First-principles data

| compound | space group | method | remark | ΔH_mix relative to LiAlS₂ (R3m) and LiAlSe₂ (R3m) [meV/atom] |
|---|---|---|---|---|
| Al₂Li₂SeS₃ | Pm, No. 6 | SCAN | doubtful: it includes the strain energy of another functional's geometry | -12.01 |